Within linear response in r²SCAN, Nb12SnGeSb2 (space group Fm-3) is found to have a λ of 1.33.